Simulation summary

With PBEsol + SOC + Landauer transport, we obtain for Sn solute at the fcc Ir Σ3 (112)[1-10] STGB (substituting for Ir, 1.38 solute atoms per nm²) (remark: the same calculation in r2SCAN missed its lab check on pure metals' clean boundaries; may not be converged) a ΔγGB (specific resistance change from the clean GB) of 0.053 fΩ m², a Sharvin-corrected specific resistance of 0.655 fΩ m², an electron reflection coefficient R (mean) of 55.4 % and a G/A (Landauer) of 0.8467 ×10¹⁵ S/m².